- V2W5Mo5 (C2/m): DFT (r2SCAN) interband ε2 (0.5 eV) 32, interband ε2 (0.75 eV) 24, interband ε2 (1 eV) 33, interband ε2 (1.25 eV) 35, interband ε2 (1.5 eV) 34, interband ε2 (2 eV) 26
- monoclinic KS8V5 (Cm): DFT (r2SCAN) magnetisation 0.091 T
- monoclinic LaN6Pa3 (P21/m): DFT (r2SCAN) mean Bader charge (La) 1.89 e, mean Bader charge (Pa) 2.57 e, mean Bader charge (N) -1.60 e
- orthorhombic ordered Zr0.75Ti0.25 (Cmcm): DFT (r2SCAN) mean Bader charge (Zr) -0.09 e, mean Bader charge (Ti) 0.27 e
- Mn2As3 (C2/m): DFT (r2SCAN) (remark: metallic, and in good metals electrons carry most of the heat) bulk over shear modulus 1.67, longitudinal sound speed 4.32 km/s, transverse sound speed 2.49 km/s, mean sound speed 2.77 km/s, Debye temperature 312 K, minimum lattice thermal conductivity 0.74 W/(m K)
- tetragonal Ir5MgMo4 (P4/mmm): DFT (r2SCAN) states at Fermi level with spin-orbit coupling 0.50 per eV per atom
- monoclinic O2Si (C2/m): r2SCAN shifted to the HSE06 gap onset of direct absorption at 1 per μm 9.11 eV, theoretical onset above band gap 1.59 eV, onset of direct absorption at 10 per μm 9.47 eV, direct absorption at 589 nm 0.00 per μm, efficiency of an ideal solar cell 0.5 μm thick by direct absorption 0.0 %
- monoclinic AgGa3Y2 (Cm): DFT (r2SCAN) electrons per atom (filled shells, Y 4d) 2.1, band centre from the Fermi level (filled shells, Y 4d) -2.23 eV, electrons per atom (filled shells, Ag 4d) 9.7, band centre from the Fermi level (filled shells, Ag 4d) -5.44 eV, electrons per atom (filled shells, Ga 4s) 1.1, band centre from the Fermi level (filled shells, Ga 4s) -6.84 eV
- tetragonal Al3CuY2Zn4 (P-4m2): DFT (r2SCAN) volume 17.9 Å³ per atom
- cubic CrMnMoV (F-43m): DFT (r2SCAN) mean Bader charge (V) 0.75 e, mean Bader charge (Mo) -0.31 e, mean Bader charge (Cr) -0.01 e, mean Bader charge (Mn) -0.43 e
- tetragonal MnPt2Zn (P4/mmm): DFT (r2SCAN) interband ε2 (3 eV) 13, interband ε2 (5 eV) 6.9
- trigonal As2Se5Sn2 (P-3m1): r2SCAN+rVV10 density 5.88 g/cm³
- monoclinic Br4CsI (C2/c): r2SCAN+rVV10 electrons per atom (filled shells, Cs 5p) 6.0, band centre from the valence band top (filled shells, Cs 5p) -6.68 eV, electrons per atom (filled shells, I 5p) 4.2, electrons per atom (filled shells, Br 4p) 5.4, band centre from the valence band top (filled shells, Br 4p) -1.38 eV
- monoclinic CaGe2IrLa (C2/m): DFT (r2SCAN) interband ε2 (0.5 eV) 47, interband ε2 (0.75 eV) 31, interband ε2 (1 eV) 22, interband ε2 (1.25 eV) 19, interband ε2 (1.5 eV) 17, interband ε2 (2 eV) 12
- tetragonal CaCm2S4 (I-42d): DFT (r2SCAN) hole mass (in the ab plane) 0.43 m_e, hole mass (along c) 2.9 m_e
- trigonal AlF6InSr (P312): DFT (r2SCAN) field gradient Vzz (F) 6.27 ×10²¹ V/m², field gradient's asymmetry (F) 0.32